formula  space group  system  theory  remark  surface energy [J/m²]
(0 1 0) monoclinic Mg2AgInS4 surface  Cm  6.1 Å film  r2SCAN+D4  -  0.66
TlFeS2  C2/m  (100) surface, 10.1 Å film  MACE-MPA-0 (machine-learned potential)  not the ground state  0.09
(1 0 0) tetragonal CuAl2AsSe2 surface  I-4m2  9.9 Å film  GGA-PBEsol  -  0.62
(0 0 1) monoclinic ScWN3 surface  P21/m  7.5 Å film  HSE  -  1.03